First-principles data

We ran PBEsol (partly with r²SCAN force constants) + T-matrix and Boltzmann transport on the C_i defect in cubic InP (F-43m, cubic) (neutral, 2 unpaired electrons, 1e20 defects/cm³) (remark: the same calculation in r2SCAN missed its lab check; leaves out scattering by the defect's spin or reorientation) and found that its mean phonon-defect scattering rate from the force-constant change alone (0.5 THz) is 0.13 ns⁻¹, its mean phonon-defect scattering rate from the force-constant change alone (1 THz) is 4.7 ns⁻¹, its mean phonon-defect scattering rate from the force-constant change alone (1.5 THz) is 68 ns⁻¹, its mean phonon-defect scattering rate from the force-constant change alone (2 THz) is 43 ns⁻¹ and its mean phonon-defect scattering rate from the force-constant change alone (3 THz) is 52 ns⁻¹.
We ran r²SCAN + T-matrix and Boltzmann transport on a vanadium substitutional on zinc in wurtzite ZnO (P63mc, hexagonal) (charge +1, 2 unpaired electrons, no free-carrier scattering, 1e20 defects/cm³) (remark: this method missed its lab check on dopants that give free carriers; the defect's scattering is probably a little low; leaves out scattering by the defect's spin or reorientation) and found that its mean phonon-defect scattering rate from the force-constant change alone (1.5 THz) is 0.60 ns⁻¹, its mean phonon-defect scattering rate from the force-constant change alone (2 THz) is 1.9 ns⁻¹, its mean phonon-defect scattering rate from the force-constant change alone (3 THz) is 15 ns⁻¹ and its mean phonon-defect scattering rate from the force-constant change alone (4 THz) is 8.6 ns⁻¹.
We ran PBEsol (partly with r²SCAN force constants) + T-matrix and Boltzmann transport on the Hf_Si defect in beta-Si3N4 (P63/m, hexagonal) (charge -2, no free-carrier scattering, 1e20 defects/cm³) (remark: the same calculation in r2SCAN missed its lab check on dopants that give free carriers; the defect's scattering is probably a little low; this method makes the pure crystal's conductivity far too high) and found that its mean phonon-defect scattering rate from the force-constant change alone (2 THz) is 2.9 ns⁻¹, its mean phonon-defect scattering rate from the force-constant change alone (3 THz) is 48 ns⁻¹, its mean phonon-defect scattering rate from the force-constant change alone (4 THz) is 110 ns⁻¹, its mean phonon-defect scattering rate from the force-constant change alone (6 THz) is 210 ns⁻¹, its mean phonon-defect scattering rate from the force-constant change alone (8 THz) is 200 ns⁻¹ and its mean phonon-defect scattering rate from the force-constant change alone (12 THz) is 160 ns⁻¹.
When the I_Ge defect in diamond-cubic Ge (charge +1, no free-carrier scattering, 1e20 defects/cm³) is calculated with PBEsol (partly with r²SCAN force constants) + T-matrix and Boltzmann transport (remark: the same calculation in r2SCAN missed its lab check on dopants that give free carriers; rough, as its electronic state depends on the k-points; the host's gap nearly or wholly closes in this functional; the force constants are rough), the mean phonon-defect scattering rate from the force-constant change alone (0.5 THz) is 0.29 ns⁻¹, the mean phonon-defect scattering rate from the force-constant change alone (1 THz) is 7.1 ns⁻¹, the mean phonon-defect scattering rate from the force-constant change alone (1.5 THz) is 130 ns⁻¹, the mean phonon-defect scattering rate from the force-constant change alone (2 THz) is 110 ns⁻¹, the mean phonon-defect scattering rate from the force-constant change alone (3 THz) is 77 ns⁻¹ and the mean phonon-defect scattering rate from the force-constant change alone (4 THz) is 120 ns⁻¹.
When the P_In defect in ZnInGaO4 (R3m, rhombohedral) (ordered model, charge +2, no free-carrier scattering, 1e20 defects/cm³) is calculated with r²SCAN + T-matrix and Boltzmann transport (remark: this method missed its lab check on dopants that give free carriers; the defect's scattering is probably a little low; the real, disordered material conducts heat much less well), the mean phonon-defect scattering rate from the force-constant change alone (0.5 THz) is 0.033 ns⁻¹, the mean phonon-defect scattering rate from the force-constant change alone (1 THz) is 0.54 ns⁻¹, the mean phonon-defect scattering rate from the force-constant change alone (1.5 THz) is 2.8 ns⁻¹ and the mean phonon-defect scattering rate from the force-constant change alone (2 THz) is 12 ns⁻¹.
We ran HSE06 (partly with r²SCAN force constants) + T-matrix and Boltzmann transport on the C_i defect in bixbyite In2O3 (charge +4, no free-carrier scattering, 1e20 defects/cm³) (remark: the same calculation in r2SCAN missed its lab check on dopants that give free carriers; the defect's scattering is probably a little low) and found that its mean phonon-defect scattering rate from the force-constant change alone (0.5 THz) is 0.36 ns⁻¹, its mean phonon-defect scattering rate from the force-constant change alone (1 THz) is 6.7 ns⁻¹, its mean phonon-defect scattering rate from the force-constant change alone (1.5 THz) is 44 ns⁻¹, its mean phonon-defect scattering rate from the force-constant change alone (2 THz) is 170 ns⁻¹, its mean phonon-defect scattering rate from the force-constant change alone (3 THz) is 180 ns⁻¹ and its mean phonon-defect scattering rate from the force-constant change alone (4 THz) is 160 ns⁻¹.